In<sub>4</sub>Ba<sub>3</sub>O<sub>9</sub> [R32, rhombohedral] by r2SCAN meta-GGA -> a-axis lattice constant 5.919 Å, unit-cell parameter c 24.51 Å, ρ 6.803 g cm⁻³, mean nearest-neighbour (NN) spacing 2.255 Å